Compound  Space group  Case  Method  Result  experimental value
chalcopyrite silver indium selenide  -  -  DFT (PBEsol)  unit cell dimension a 6.061 Å; c 11.87 Å; mass per unit volume 5.796 g cm⁻³; nearest-neighbor distance averaged over all atoms 2.606 Å; minimum first-shell distance around Ag 2.606 Å; longest Ag bond length in the first coordination shell 2.606 Å  a = 6.091, c = 11.712 Å (chalcopyrite), density 5.81 g/cm³ (chalcopyrite, X-ray)
C7 Si6 Sn1  I-4m2, tetragonal  -1% biaxial strain parallel to (001)  DFT (PBE)  unit cell dimension a 3.130 Å; c 31.69 Å; mass per unit volume 3.973 g cm⁻³; nearest-neighbor distance averaged over all atoms 1.914 Å; minimum first-shell distance around C 1.882 Å; longest C bond length in the first coordination shell 2.124 Å  -
cristobalite-type BPO4  I-4  -2% biaxial strain in the (001) plane  DFT (PBE)  unit cell dimension a 4.351 Å; c 6.786 Å; mass per unit volume 2.735 g cm⁻³; nearest-neighbor distance averaged over all atoms 1.484 Å; minimum first-shell distance around O 1.472 Å; longest O bond length in the first coordination shell 1.542 Å  BPO4 (tetragonal, I-4): density 2.807 g/cm³ (X-ray density, hydrothermally grown); unstrained BPO4 (H0_7, I-4): a = 4.341, c = 6.653 Å
Mo1 W1  Cmmm, orthorhombic  +2% biaxial strain parallel to (010)  DFT (PBE)  unit cell dimension a 3.234 Å; b 4.413 Å; c 4.582 Å; mass per unit volume 14.21 g cm⁻³; nearest-neighbor distance averaged over all atoms 2.735 Å; minimum first-shell distance around W 2.735 Å  -